Relaxed structures from a DFT study of these cases:
- an O vacancy with added 2 F near the interface of SiO2 on the polar faces of GaN
- an O vacancy near the interface of SiO2 on the polar faces of GaN

They can include metastable forms and reference structures, such as a clean host or a free molecule. Learned potentials proposed many of the starting structures, and made any amorphous part.

A periodic cell (F2Ga79H6N75O72Si33), relaxed in r2SCAN:
267
Lattice="11.4786 0 0 -0.4415 11.4701 0 0.483 -0.349 25.1699" pbc="T T T"
N 2.277 8.867 0.4
N 8.477 7.238 0.516
N 3.201 5.702 0.613
N 4.608 11.13 0.595
N 9.37 4.214 0.695
N 6.239 4.911 0.707
N 0.114 6.498 0.691
N 5.43 8.054 0.67
N 10.703 9.593 0.844
N 7.73 10.386 0.848
N 1.891 0.481 0.87
N 10.314 1.214 0.917
N 7.202 1.953 0.896
N 0.971 3.476 0.915
N 4.119 2.711 0.996
Ga 1.888 7.054 1.198
Ga 4.06 9.372 1.195
Ga 8.004 5.462 1.255
Ga 4.963 6.215 1.301
Ga 10.271 7.761 1.264
Ga 7.217 8.581 1.339
Ga 1.022 10.106 1.331
Ga 6.763 0.139 1.388
Ga 3.727 0.882 1.368
Ga 8.979 2.461 1.44
Ga 2.752 3.98 1.438
Ga 11.107 4.769 1.365
Ga 0.556 1.709 1.54
Ga 5.883 3.214 1.506
Ga 9.457 10.918 1.51
N 8.05 5.515 3.245
N 1.901 7.052 3.206
N 10.252 7.791 3.248
N 4.086 9.331 3.198
N 6.75 0.138 3.346
N 3.677 0.896 3.345
N 11.137 4.745 3.325
N 4.972 6.271 3.26
N 7.189 8.554 3.281
N 1.02 10.081 3.287
N 8.95 2.456 3.393
N 5.868 3.212 3.426
N 2.763 3.987 3.373
N 9.415 10.863 3.43
N 0.579 1.683 3.452
Ga 3.212 5.783 3.929
Ga 0.126 6.538 3.896
Ga 8.506 7.274 3.935
Ga 5.405 8.057 3.899
Ga 2.347 8.816 3.913
Ga 1.913 0.384 3.98
Ga 10.281 1.186 4.041
Ga 7.186 1.921 4.008
Ga 4.085 2.692 3.997
Ga 0.993 3.491 3.999
Ga 9.367 4.261 3.964
Ga 6.303 5.02 3.961
Ga 10.74 9.554 3.954
Ga 7.632 10.333 3.977
Ga 4.544 11.087 3.96
N 1.895 0.386 5.931
N 7.17 1.925 5.945
N 4.077 2.7 5.949
N 0.994 3.472 5.931
N 9.366 4.255 5.915
N 6.299 5.015 5.913
N 3.228 5.772 5.881
N 0.128 6.532 5.871
N 8.504 7.285 5.897
N 5.423 8.055 5.878
N 2.349 8.832 5.881
N 10.746 9.565 5.905
N 7.633 10.331 5.931
N 4.546 11.094 5.924
N 10.281 1.172 5.983
Ga 8.934 2.462 6.543
Ga 2.75 4.003 6.55
Ga 11.145 4.742 6.529
Ga 1.907 7.044 6.5
Ga 10.27 7.796 6.535
Ga 6.753 0.137 6.57
Ga 3.653 0.899 6.557
Ga 0.593 1.68 6.569
Ga 5.855 3.228 6.551
Ga 8.047 5.518 6.588
Ga 4.98 6.28 6.564
Ga 7.183 8.553 6.565
Ga 4.111 9.313 6.565
Ga 1.017 10.083 6.575
Ga 9.412 10.825 6.552
N 1.929 7.046 8.428
N 6.764 0.14 8.528
N 3.645 0.903 8.509
N 0.606 1.67 8.527
N 8.919 2.456 8.47
N 5.844 3.231 8.501
N 2.719 4.013 8.493
N 11.139 4.718 8.474
N 4.988 6.275 8.53
N 10.261 7.798 8.49
N 7.195 8.558 8.533
N 4.127 9.315 8.542
N 9.433 10.811 8.501
N 8.03 5.511 8.554
N 1.017 10.091 8.553
Ga 10.267 1.175 9.019
Ga 0.159 6.522 9
Ga 7.162 1.95 9.134
Ga 4.05 2.73 9.064
Ga 9.371 4.223 9.131
Ga 2.336 8.794 9.141
Ga 4.545 11.13 9.127
Ga 1.908 0.397 9.227
Ga 0.977 3.463 9.184
Ga 6.262 4.986 9.238
Ga 3.214 5.774 9.176
Ga 8.51 7.285 9.198
Ga 5.459 8.027 9.206
Ga 10.747 9.543 9.208
Ga 7.672 10.341 9.171
N 10.232 1.184 10.898
N 3.987 2.759 10.949
N 0.225 6.522 10.866
N 7.124 1.954 11.084
N 9.356 4.205 11.07
N 3.227 5.766 11.1
N 2.374 8.797 11.09
N 7.738 10.366 11.12
N 4.534 11.149 11.111
N 0.902 3.431 11.209
N 8.508 7.27 11.178
N 5.484 8.049 11.229
N 10.791 9.485 11.249
N 1.929 0.406 11.287
N 6.215 4.955 11.251
Ga 4.127 9.339 11.485
Ga 11.105 4.842 11.604
Ga 6.798 0.158 11.707
Ga 3.748 1.047 11.742
Ga 0.435 1.575 11.701
Ga 8.92 2.415 11.671
Ga 5.719 3.118 11.728
Ga 10.349 7.594 11.67
Ga 9.537 10.905 11.683
Ga 2.719 4 11.794
Ga 8.016 5.449 11.769
Ga 1.894 6.998 11.787
Ga 7.27 8.617 11.892
Ga 1.096 10.032 11.916
Ga 4.914 6.265 11.959
O 10.632 6.037 13.058
O 10.952 0.314 13.192
O 4.882 2.033 13.209
H 2.733 3.943 13.318
H 1.683 6.93 13.295
O 6.638 -0.166 13.448
O 8.933 1.984 13.434
O 8.18 5.305 13.559
O 7.399 8.936 13.687
O 1.481 9.762 13.658
O 4.809 6.357 13.787
Si 9.603 5.574 14.243
Si 9.818 0.921 14.258
Si 7.065 10.354 14.411
Si 4.959 2.411 14.813
O 8.489 11.119 14.76
O 6.063 3.621 14.874
O 3.185 8.075 14.902
Si 2.391 9.484 14.943
O 10.132 4.241 14.964
O 3.538 10.643 14.981
Si 3.945 6.663 15.119
O 3.508 2.904 15.326
O 2.824 5.483 15.327
O 9.627 6.822 15.276
O 10.584 1.674 15.467
O 0.98 3.505 15.679
O 6.095 10.232 15.719
O 5.426 1.192 15.757
Si 10.893 3.2 15.934
Si 2.495 4.016 15.928
O 7.381 5.819 16.035
Si 4.732 11.072 15.998
Si 6.784 4.294 16.166
O 1.523 9.532 16.293
Si 8.522 6.932 16.439
O 4.802 6.773 16.534
O 7.906 3.27 16.706
O 8.174 8.507 16.651
O 10.487 9.858 16.853
O 5.63 4.427 17.303
O 10.354 3.342 17.474
O 2.635 4.09 17.514
Si 0.483 9.573 17.499
Si 9.006 9.637 17.483
O 4.229 10.787 17.51
O 8.097 10.962 17.681
Si 5.281 5.921 17.854
O 9.125 6.464 17.868
Si 8.825 3.187 18.05
O 0.511 8.153 18.3
O 0.911 10.778 18.514
O 6.612 6.418 18.688
O 8.58 1.805 18.833
Si 2.754 4.854 18.914
O 4.069 5.807 18.912
Si 4.871 -0.188 19.042
Si 8.002 0.306 18.995
O 9.353 9.173 19.004
O 6.412 0.276 19.147
O 8.362 4.351 19.09
Si 8.146 5.961 19.064
O 1.463 5.792 19.183
O 3.98 1.147 19.291
Si 0.998 7.287 19.584
Si 1.177 -0.15 20.038
O 2.899 3.649 19.961
O 4.023 10.048 20.046
O 1.611 1.395 20.249
O 2.273 8.039 20.23
Si 3.093 2.085 20.282
Si 9.418 10.088 20.349
O 8.131 11.057 20.339
O 10.676 11.093 20.45
O 8.617 6.605 20.463
O 11.249 7.117 20.649
Si 2.847 9.368 20.951
O 1.658 10.46 21.045
Si 9.79 7.358 21.292
O 9.491 8.941 21.469
O 3.871 2.159 21.691
O 5.487 0.138 22.285
O 3.172 8.92 22.497
Si 4.816 1.496 22.799
O 9.708 6.762 22.826
O 5.072 4.893 23.309
O 2.386 5.61 23.295
O 5.804 9.025 23.341
O 9.803 2.253 23.611
O 5.916 2.392 23.588
O 8.387 4.441 23.607
O 11.115 4.59 23.555
O 7.043 6.635 23.64
O 0.888 7.815 23.56
O 7.818 -0.192 23.829
O 1.165 1.274 23.773
O 8.387 8.686 23.833
Si 2.16 8.757 23.778
O 9.943 10.703 23.82
Ga 5.626 10.758 23.763
O 3.775 0.865 23.941
Ga 6.599 4.118 23.909
Ga 0.71 6.011 23.874
F 4.373 7.104 23.855
Si 8.595 7.103 23.949
O 1.548 10.256 23.873
Si 9.81 3.793 24.038
Si 3.64 4.957 23.997
Ga 10.894 0.937 24.114
F 3.197 3.396 24.095
Si 5.853 7.658 24.083
Si 2.316 0.303 24.282
Si 8.481 10.223 24.252
H 7.675 1.572 25.04
H 11.14 9.352 24.995
H 1.471 3.03 25.067
H 4.671 2.382 25.151

A periodic cell (F2Ga79H6N75O72Si33), relaxed in r2SCAN:
267
Lattice="11.4786 0 0 -0.4415 11.4701 0 0.483 -0.349 25.1699" pbc="T T T"
N 2.292 8.853 0.411
N 8.458 7.203 0.518
N 4.575 11.115 0.606
N 9.369 4.183 0.7
N 6.21 4.889 0.686
N 0.133 6.457 0.705
N 5.405 8.021 0.696
N 10.692 9.549 0.838
N 1.853 0.44 0.852
N 10.293 1.181 0.912
N 7.177 1.928 0.898
N 0.994 3.457 0.86
N 3.207 5.761 0.878
N 7.705 10.354 0.852
N 4.07 2.718 0.975
Ga 4.043 9.355 1.232
Ga 7.984 5.421 1.258
Ga 1.909 7.023 1.276
Ga 10.269 7.71 1.259
Ga 1.011 10.072 1.343
Ga 6.738 0.119 1.4
Ga 3.684 0.888 1.357
Ga 8.959 2.432 1.446
Ga 2.752 4.049 1.428
Ga 11.117 4.729 1.379
Ga 4.931 6.177 1.378
Ga 7.206 8.547 1.361
Ga 0.546 1.702 1.517
Ga 5.843 3.194 1.503
Ga 9.441 10.883 1.511
N 8.041 5.485 3.246
N 10.236 7.763 3.245
N 4.074 9.311 3.222
N 3.66 0.88 3.335
N 11.131 4.718 3.332
N 4.999 6.258 3.338
N 1.862 7.062 3.29
N 7.179 8.536 3.294
N 1.005 10.066 3.294
N 6.735 0.117 3.352
N 0.561 1.669 3.432
N 8.935 2.431 3.394
N 5.852 3.192 3.424
N 2.744 3.955 3.394
N 9.402 10.838 3.429
Ga 3.201 5.765 3.915
Ga 0.107 6.518 3.925
Ga 8.493 7.248 3.941
Ga 5.399 8.041 3.937
Ga 1.894 0.373 3.978
Ga 10.271 1.165 4.038
Ga 7.168 1.904 4.011
Ga 4.063 2.678 4.002
Ga 0.989 3.468 4.01
Ga 9.36 4.236 3.968
Ga 6.301 4.992 3.993
Ga 2.329 8.81 3.952
Ga 10.726 9.528 3.957
Ga 7.62 10.315 3.987
Ga 4.524 11.074 3.968
N 1.88 0.373 5.931
N 7.159 1.907 5.949
N 0.979 3.452 5.944
N 9.355 4.236 5.92
N 6.294 4.99 5.94
N 3.217 5.755 5.889
N 0.108 6.512 5.897
N 8.491 7.267 5.905
N 5.412 8.047 5.909
N 2.339 8.826 5.912
N 10.733 9.547 5.91
N 7.621 10.316 5.938
N 4.532 11.082 5.932
N 10.27 1.154 5.983
N 4.068 2.682 5.959
Ga 8.923 2.445 6.547
Ga 11.132 4.721 6.543
Ga 1.897 7.026 6.505
Ga 10.255 7.78 6.549
Ga 6.741 0.122 6.578
Ga 3.639 0.886 6.565
Ga 0.58 1.665 6.578
Ga 5.844 3.206 6.566
Ga 2.74 3.99 6.552
Ga 8.04 5.499 6.602
Ga 4.966 6.262 6.571
Ga 7.175 8.537 6.579
Ga 4.1 9.305 6.587
Ga 1.002 10.073 6.587
Ga 9.402 10.81 6.558
N 1.919 7.034 8.437
N 6.753 0.127 8.537
N 3.632 0.89 8.519
N 0.595 1.656 8.536
N 8.909 2.443 8.476
N 5.834 3.215 8.515
N 2.708 3.999 8.501
N 11.128 4.703 8.488
N 4.979 6.262 8.541
N 10.25 7.788 8.503
N 7.188 8.546 8.546
N 9.422 10.8 8.509
N 8.023 5.499 8.567
N 4.117 9.305 8.562
N 1.004 10.081 8.565
Ga 10.256 1.163 9.027
Ga 0.15 6.51 9.006
Ga 7.153 1.937 9.144
Ga 4.037 2.718 9.073
Ga 9.361 4.209 9.143
Ga 2.323 8.782 9.149
Ga 4.535 11.121 9.14
Ga 1.896 0.385 9.237
Ga 0.968 3.449 9.192
Ga 6.253 4.973 9.245
Ga 3.203 5.761 9.18
Ga 8.501 7.273 9.211
Ga 5.45 8.015 9.213
Ga 10.736 9.532 9.219
Ga 7.662 10.329 9.181
N 10.222 1.175 10.906
N 0.217 6.513 10.872
N 3.977 2.75 10.96
N 7.116 1.946 11.095
N 9.346 4.197 11.083
N 3.216 5.756 11.106
N 2.363 8.788 11.1
N 7.73 10.357 11.131
N 4.526 11.141 11.127
N 0.893 3.421 11.221
N 8.5 7.262 11.19
N 5.478 8.042 11.237
N 1.919 0.398 11.295
N 6.209 4.945 11.26
N 10.783 9.478 11.263
Ga 4.118 9.329 11.489
Ga 11.098 4.834 11.61
Ga 6.79 0.15 11.717
Ga 0.425 1.566 11.713
Ga 8.912 2.407 11.68
Ga 5.71 3.11 11.736
Ga 10.342 7.586 11.677
Ga 9.529 10.898 11.692
Ga 3.737 1.038 11.751
Ga 2.71 3.992 11.805
Ga 8.008 5.442 11.78
Ga 1.885 6.989 11.793
Ga 7.262 8.609 11.904
Ga 1.089 10.026 11.926
Ga 4.905 6.257 11.955
O 10.631 6.038 13.063
O 10.956 0.319 13.199
O 4.875 2.041 13.223
H 2.724 3.942 13.331
H 1.676 6.928 13.304
O 8.936 1.988 13.447
O 6.647 -0.156 13.464
O 8.176 5.322 13.573
O 7.397 8.939 13.7
O 1.488 9.788 13.672
O 4.796 6.359 13.78
Si 9.603 5.584 14.25
Si 9.824 0.926 14.267
Si 7.073 10.36 14.421
Si 4.968 2.429 14.823
O 8.501 11.12 14.77
O 6.08 3.633 14.867
O 3.183 8.09 14.902
O 10.127 4.247 14.968
Si 2.401 9.505 14.953
O 3.555 10.658 14.994
Si 3.951 6.682 15.116
O 9.644 6.833 15.285
O 3.526 2.928 15.358
O 2.839 5.502 15.37
O 10.589 1.682 15.476
O 0.985 3.517 15.66
O 6.109 10.246 15.736
O 5.443 1.211 15.766
Si 10.9 3.211 15.932
Si 2.495 4.03 15.946
O 7.404 5.834 16.047
Si 4.749 11.092 16.007
Si 6.799 4.309 16.158
O 1.545 9.566 16.312
O 4.845 6.816 16.503
Si 8.545 6.949 16.451
O 7.914 3.283 16.712
O 8.205 8.527 16.668
O 10.508 9.899 16.867
O 5.632 4.449 17.282
O 10.367 3.363 17.474
O 2.575 4.087 17.542
Si 0.499 9.588 17.513
Si 9.031 9.661 17.499
O 4.248 10.823 17.524
O 8.112 10.979 17.696
Si 5.296 5.951 17.819
O 9.138 6.483 17.884
Si 8.838 3.208 18.051
O 0.502 8.146 18.275
O 0.933 10.766 18.562
O 6.614 6.433 18.682
O 8.603 1.827 18.839
O 4.056 5.85 18.837
Si 2.757 4.887 18.915
Si 8.028 0.33 19.008
O 9.39 9.207 19.023
Si 4.898 -0.165 19.056
O 8.369 4.369 19.093
Si 8.146 5.976 19.067
O 6.439 0.296 19.174
O 1.479 5.827 19.237
O 4.011 1.171 19.329
Si 0.981 7.325 19.59
O 2.959 3.696 19.983
O 4.059 10.06 20.047
Si 1.209 -0.113 20.069
O 1.616 1.451 20.22
O 2.209 8.152 20.229
Si 3.108 2.12 20.291
Si 9.446 10.11 20.375
O 8.171 11.095 20.354
O 8.596 6.623 20.472
O 10.722 11.09 20.514
O 11.225 7.149 20.645
Si 2.87 9.425 20.968
O 1.744 10.581 21.098
Si 9.771 7.371 21.302
F 3.65 6.169 21.485
O 9.469 8.954 21.493
O 3.858 2.192 21.725
O 5.39 0.086 22.334
O 3.211 8.941 22.503
Si 4.77 1.472 22.831
Si 3.829 5.404 22.84
O 9.688 6.768 22.833
O 5.197 4.667 22.891
O 2.45 4.964 23.442
O 5.625 8.938 23.396
O 11.111 4.548 23.549
O 1.178 7.556 23.48
O 9.76 2.218 23.616
O 8.389 4.424 23.618
O 1.092 1.188 23.73
O 5.882 2.326 23.654
O 7 6.553 23.658
O 7.757 -0.276 23.801
F 4.38 6.828 23.784
O 8.251 8.62 23.838
Si 2.223 8.715 23.798
O 9.886 10.635 23.825
Ga 5.562 10.702 23.798
Ga 6.594 4.065 23.908
Ga 0.869 5.808 23.944
O 1.507 10.173 23.868
O 3.668 0.928 23.951
Si 9.807 3.759 24.048
Si 8.567 7.041 23.957
Ga 10.829 0.881 24.115
Si 5.87 7.606 24.146
Si 2.251 0.243 24.268
Si 8.425 10.159 24.257
H 7.645 1.55 25.043
H 1.485 3.039 25.008
H 11.122 9.334 24.994
H 4.654 2.401 25.131

A periodic cell (F2Ga79H6N75O72Si33), relaxed in r2SCAN:
267
Lattice="11.4786 0 0 -0.4415 11.4701 0 0.483 -0.349 25.1699" pbc="T T T"
N 2.292 8.853 0.411
N 8.458 7.203 0.518
N 4.575 11.115 0.606
N 9.369 4.183 0.7
N 6.211 4.889 0.686
N 0.133 6.457 0.705
N 5.405 8.022 0.696
N 10.692 9.549 0.838
N 1.853 0.44 0.852
N 10.293 1.181 0.912
N 7.177 1.928 0.898
N 0.994 3.457 0.86
N 3.207 5.761 0.878
N 7.705 10.354 0.852
N 4.07 2.718 0.975
Ga 4.043 9.355 1.231
Ga 7.984 5.421 1.258
Ga 1.909 7.023 1.276
Ga 10.269 7.71 1.259
Ga 1.011 10.072 1.343
Ga 6.738 0.119 1.4
Ga 3.684 0.888 1.357
Ga 8.959 2.432 1.446
Ga 2.752 4.049 1.427
Ga 11.117 4.729 1.379
Ga 4.931 6.177 1.377
Ga 7.206 8.548 1.361
Ga 0.546 1.703 1.517
Ga 5.843 3.194 1.503
Ga 9.441 10.883 1.511
N 8.041 5.485 3.246
N 10.236 7.763 3.245
N 4.074 9.311 3.222
N 3.66 0.88 3.335
N 11.131 4.718 3.332
N 5 6.258 3.338
N 1.862 7.062 3.29
N 7.179 8.536 3.294
N 1.005 10.066 3.294
N 6.735 0.117 3.352
N 0.562 1.669 3.432
N 8.935 2.432 3.394
N 5.852 3.192 3.424
N 2.744 3.955 3.394
N 9.402 10.838 3.429
Ga 3.201 5.765 3.915
Ga 0.107 6.518 3.925
Ga 8.493 7.248 3.941
Ga 5.399 8.041 3.937
Ga 1.894 0.374 3.978
Ga 10.271 1.165 4.038
Ga 7.168 1.904 4.011
Ga 4.064 2.678 4.002
Ga 0.989 3.468 4.01
Ga 9.36 4.236 3.968
Ga 6.301 4.992 3.993
Ga 2.33 8.81 3.952
Ga 10.726 9.528 3.957
Ga 7.62 10.315 3.987
Ga 4.524 11.074 3.968
N 1.88 0.373 5.931
N 7.159 1.907 5.949
N 0.979 3.452 5.944
N 9.355 4.236 5.92
N 6.294 4.99 5.94
N 3.217 5.756 5.889
N 0.108 6.512 5.897
N 8.491 7.267 5.905
N 5.413 8.047 5.909
N 2.339 8.826 5.912
N 10.733 9.547 5.91
N 7.621 10.316 5.938
N 4.532 11.082 5.932
N 10.27 1.154 5.983
N 4.068 2.682 5.959
Ga 8.923 2.445 6.547
Ga 11.132 4.721 6.543
Ga 1.897 7.026 6.505
Ga 10.255 7.78 6.549
Ga 6.741 0.122 6.578
Ga 3.639 0.886 6.565
Ga 0.58 1.665 6.578
Ga 5.844 3.206 6.566
Ga 2.74 3.99 6.552
Ga 8.04 5.499 6.602
Ga 4.966 6.262 6.57
Ga 7.175 8.537 6.579
Ga 4.1 9.305 6.587
Ga 1.002 10.073 6.587
Ga 9.402 10.81 6.558
N 1.919 7.034 8.437
N 6.753 0.127 8.537
N 3.632 0.89 8.519
N 0.595 1.656 8.536
N 8.909 2.443 8.476
N 5.834 3.215 8.515
N 2.708 3.999 8.501
N 11.128 4.703 8.488
N 4.979 6.262 8.541
N 10.25 7.788 8.503
N 7.188 8.546 8.546
N 9.422 10.8 8.509
N 8.023 5.499 8.567
N 4.117 9.306 8.562
N 1.004 10.081 8.565
Ga 10.256 1.163 9.027
Ga 0.15 6.51 9.006
Ga 7.153 1.937 9.144
Ga 4.037 2.718 9.073
Ga 9.361 4.209 9.143
Ga 2.323 8.782 9.149
Ga 4.535 11.121 9.14
Ga 1.897 0.385 9.238
Ga 0.968 3.449 9.192
Ga 6.253 4.973 9.245
Ga 3.203 5.761 9.18
Ga 8.501 7.273 9.211
Ga 5.45 8.015 9.213
Ga 10.736 9.532 9.219
Ga 7.662 10.329 9.181
N 10.222 1.175 10.906
N 0.217 6.513 10.872
N 3.977 2.75 10.96
N 7.116 1.946 11.095
N 9.346 4.197 11.083
N 3.216 5.756 11.106
N 2.363 8.788 11.1
N 7.73 10.357 11.131
N 4.526 11.141 11.127
N 0.893 3.421 11.221
N 8.5 7.262 11.19
N 5.478 8.042 11.237
N 1.919 0.398 11.295
N 6.209 4.945 11.26
N 10.783 9.478 11.263
Ga 4.118 9.329 11.489
Ga 11.098 4.834 11.61
Ga 6.79 0.15 11.717
Ga 0.425 1.566 11.713
Ga 8.912 2.407 11.68
Ga 5.71 3.11 11.736
Ga 10.342 7.586 11.677
Ga 9.529 10.898 11.692
Ga 3.737 1.038 11.751
Ga 2.71 3.992 11.805
Ga 8.008 5.442 11.78
Ga 1.885 6.989 11.793
Ga 7.262 8.609 11.904
Ga 1.089 10.026 11.926
Ga 4.905 6.257 11.955
O 10.631 6.038 13.063
O 10.956 0.319 13.199
O 4.875 2.041 13.223
H 2.724 3.942 13.331
H 1.676 6.928 13.304
O 8.936 1.988 13.447
O 6.647 -0.156 13.464
O 8.176 5.322 13.573
O 7.397 8.939 13.7
O 1.488 9.788 13.672
O 4.796 6.359 13.78
Si 9.603 5.584 14.25
Si 9.824 0.926 14.267
Si 7.073 10.36 14.421
Si 4.968 2.428 14.823
O 8.5 11.12 14.77
O 6.08 3.633 14.867
O 3.182 8.09 14.903
O 10.127 4.247 14.969
Si 2.401 9.505 14.953
O 3.554 10.658 14.994
Si 3.951 6.682 15.116
O 9.644 6.833 15.285
O 3.526 2.928 15.358
O 2.838 5.502 15.37
O 10.589 1.681 15.476
O 0.985 3.517 15.66
O 6.109 10.246 15.736
O 5.443 1.211 15.766
Si 10.9 3.211 15.932
Si 2.495 4.029 15.946
O 7.404 5.834 16.047
Si 4.749 11.092 16.007
Si 6.799 4.309 16.158
O 1.545 9.566 16.312
O 4.845 6.816 16.503
Si 8.544 6.949 16.451
O 7.913 3.283 16.712
O 8.205 8.527 16.668
O 10.508 9.899 16.867
O 5.632 4.449 17.282
O 10.367 3.363 17.474
O 2.575 4.087 17.542
Si 0.499 9.588 17.513
Si 9.031 9.661 17.499
O 4.248 10.823 17.524
O 8.112 10.979 17.696
Si 5.296 5.951 17.819
O 9.138 6.483 17.884
Si 8.838 3.208 18.051
O 0.502 8.146 18.275
O 0.933 10.766 18.562
O 6.614 6.433 18.682
O 8.603 1.827 18.839
O 4.056 5.85 18.837
Si 2.757 4.887 18.915
Si 8.028 0.33 19.008
O 9.39 9.207 19.023
Si 4.898 -0.165 19.056
O 8.369 4.368 19.093
Si 8.146 5.976 19.067
O 6.439 0.296 19.174
O 1.479 5.827 19.236
O 4.011 1.171 19.329
Si 0.981 7.324 19.59
O 2.958 3.696 19.983
O 4.058 10.06 20.047
Si 1.209 -0.113 20.069
O 1.616 1.451 20.22
O 2.209 8.152 20.229
Si 3.108 2.12 20.291
Si 9.445 10.11 20.375
O 8.171 11.095 20.354
O 8.596 6.623 20.472
O 10.722 11.09 20.514
O 11.225 7.149 20.645
Si 2.87 9.424 20.968
O 1.744 10.581 21.098
Si 9.771 7.371 21.302
F 3.65 6.169 21.485
O 9.469 8.954 21.493
O 3.858 2.193 21.725
O 5.39 0.086 22.334
O 3.211 8.941 22.503
Si 4.77 1.472 22.831
Si 3.829 5.404 22.84
O 9.688 6.767 22.833
O 5.197 4.667 22.891
O 2.45 4.964 23.442
O 5.625 8.938 23.396
O 11.111 4.548 23.549
O 1.178 7.556 23.48
O 9.76 2.218 23.616
O 8.389 4.424 23.618
O 1.092 1.188 23.73
O 5.882 2.326 23.654
O 7 6.553 23.658
O 7.757 -0.276 23.801
F 4.38 6.828 23.784
O 8.251 8.62 23.838
Si 2.223 8.715 23.798
O 9.887 10.635 23.825
Ga 5.563 10.702 23.798
Ga 6.594 4.065 23.908
Ga 0.868 5.808 23.944
O 1.507 10.173 23.868
O 3.668 0.928 23.95
Si 9.807 3.759 24.048
Si 8.567 7.041 23.957
Ga 10.829 0.881 24.115
Si 5.87 7.606 24.146
Si 2.251 0.243 24.268
Si 8.425 10.159 24.257
H 7.645 1.55 25.043
H 1.485 3.039 25.008
H 11.122 9.334 24.994
H 4.654 2.401 25.131
